DFT results

Task: estimate the r2SCAN+rVV10 result for the reaction GeH4(g) → GeH3* + H* (dissociative adsorption) at two neighbouring rebonded atoms at a step's foot (bare Si and bare Si) on clean vicinal Si(001)-2×1 with rebonded SB steps (surface cell area 4.73 nm²) (remark: the steps were kept buckled, though a level form with spins is lower in some methods).
Answer: Ge-Si distance at the transition state (a bond that the reaction forms) 3.21 Å, H-Si distance at the transition state (a bond that the reaction forms) 1.74 Å, Ge-H distance at the transition state (a bond that the reaction breaks) 1.72 Å and lower bound on the transition state's imaginary frequency 86 cm-1

Task: estimate the r2SCAN+rVV10 result for the reaction GeH4(g) → GeH3* + H* (dissociative adsorption) at the two atoms of one dimer (bare Si and bare Si) on clean Si(001)-(2×1) with a single subsurface Ge dopant atom just under the site (surface cell area 2.36 nm²).
Answer: Ge-Si distance at the transition state (a bond that the reaction forms) 2.97 Å, H-Si distance at the transition state (a bond that the reaction forms) 1.60 Å, Ge-H distance at the transition state (a bond that the reaction breaks) 1.82 Å and lower bound on the transition state's imaginary frequency 205 cm-1